Task: estimate the GGA-PBEsol result for rhombohedral HgSnCs2Br6 in R-3 (+1.2% (0001) biaxial strain) (remark: doubtful: the gap is so narrow that the bands may be crossed or inverted).
Answer: calculated band gap 0.1 eV

Q: What does HSE give for tetragonal ZnCaGeH in P4/nmm (cell parameters taken from CaNiGeH)?
A: The calculated band gap is 0.0 eV.

Q: What does HSE give for cubic PdPt6Mg in Fm-3m?
A: The calculated band gap is 0.0 eV.

Q: What does LDA (VWN) give for TiNb5 in C2/m?
A: The calculated band gap is 0.0 eV.